Calculated properties

HSE06 run on tetragonal AgCuAl2S4 (#121), pressure: 5 GPa finished: relative change in volume ΔV/V0 = -5.655 %
WC run on tetragonal CaTaNO2 (#99) (remark: doubtful) finished: mh* (harmonic average over directions) = 0.573 m₀